Calculated properties

r²SCAN run on orthorhombic Al3PSbAs [Pmm2], 1/1 superlattice finished: formation enthalpy = -0.50 eV/atom